r2SCAN+rVV10 gives a C atom (in CH3; bonded to 3 H, and to Si of the surface; one of 2 alike) of reacted InMe3 (split into CH3In (on N) and 2 × CH3 (on Si)) on clean (10-10) surface of β-Si$_3$N$_4$ (adsorbate coverage of 0.76 per nm²) (remark: other products may be lower) a d_C-H of 1.09 Å, a distance from adsorbate C to the bonded surface Si atom of 1.85 Å and a height relative to the topmost heavy atom of the surface before adsorption of 2.4 Å. r2SCAN+rVV10 predicts that a C atom (in C6H17HfN2S; bonded to 3 H and C; one of 2 alike) of the adsorbed product of the step O-Hf(NEtMe)3* + H2S → O-Hf(NEtMe)2(SH)* + HNEtMe (earlier: Hf(NEtMe)4 binds at O-H and loses NEtMe as HNEtMe) on α-cristobalite SiO$_2$(101) surface with 4.9 single silanol groups per nm² (adsorbate coverage of 0.61 per nm²) (remark: the product may have lower forms) has a d_C-H of 1.09 Å, a d_C-C of 1.53 Å and a height relative to the topmost heavy atom of the surface before adsorption of 1.7 Å. r2SCAN+rVV10 gives a C atom (in C5HF6O2; bonded to H and 2 C) of reacted hexafluoroacetylacetone (enol) (split into C5HF6O2 (on Hf) and H (on O)) on fluorinated monoclinic HfO2(001), with 7.6 bridging F per nm² (coverage 0.95 per nm²) (remark: one of several forms of this termination; the surface is metastable, as it has a lower form; other products may be lower) a d_C-H of 1.08 Å, a shortest C–C bond of 1.39 Å, a largest bonded C–C distance of 1.40 Å and a height relative to the topmost heavy atom of the surface before adsorption of 2.5 Å. r2SCAN+rVV10 predicts that a C atom (bonded to 3 H and F) of intact adsorbed CH3F on (2×2)-O/Ru(0001) (0.25 ML, hcp hollow) (adsorbate coverage of 0.99 per nm²) has a d_C-H of 1.09 Å, a d_C-F of 1.42 Å and a height relative to the topmost heavy atom of the surface before adsorption of 2.1 Å. r2SCAN+rVV10 gives a C atom (bonded to H and 2 C) of intact adsorbed acetylacetone (enol) on bare amorphous Al2O3 (coverage 0.90 per nm²) (remark: one small patch, and a learned potential made the glass; at best metastable, as a reacted form is lower) a d_C-H of 1.08 Å, a shortest C–C bond of 1.35 Å, a largest bonded C–C distance of 1.49 Å and a height relative to the topmost heavy atom of the surface before adsorption of 2.5 Å.